Simulation summary

Crystal & System & Functional & Remark & XPS chemical shift ΔE$_b$ of the Ga 2p level relative to its mean in the defect-free film [eV] \\
\hline
amorphous phase of In-Ga-Zn-O with 10:1:1 cation stoichiometry & Ga atom (neighbours O at 1.80, 1.83 and 1.86 Å; H at 1.59 Å; nearest metal Ga at 3.03 Å; 1.59 Å from the defect) at an O vacancy holding two H (charge 0; as two H on metals; the missing O was bonded to 2 Ga and 1 Zn; nearest metals Ga at 1.6 Å, Ga at 2.1 Å, Zn at 2.1 Å, Ga at 3.2 Å and In at 3.5 Å) & HSE06 ΔSCF on r2SCAN geometries & not checked against measurements; a learned potential made the glass; includes a lasting rearrangement of the glass & -0.17 \\